We ran harmonic transition-state theory on RPBE//rev-vdW-DF2 on CHNH(ads) → CH(ads) + NH(ads) on Ru(10-11) and found that its log10 of the forward rate constant in s⁻¹ (200 °C) is 2.4, its log10 of the forward rate constant in s⁻¹ (300 °C) is 4.3, its log10 of the forward rate constant in s⁻¹ (400 °C) is 5.6 and its log10 of the backward rate constant in s⁻¹ (300 °C, per site at unit coverages) is -5.7. When the dissociation of adsorbed MoHBr3 into adsorbed MoBr3 and H on Mo(110) is calculated with harmonic transition-state theory on optB88-vdW//rev-vdW-DF2 (remark: the same calculation in rev-vdW-DF2 missed its lab check on barriers; the path may rise further; only an estimate, as no saddle converged; a reactant or product has no intact minimum; further bonds break past the saddle), the log10 of the forward rate constant in s⁻¹ (200 °C) is 10.4, the log10 of the forward rate constant in s⁻¹ (300 °C) is 10.7 and the log10 of the forward rate constant in s⁻¹ (400 °C) is 10.9.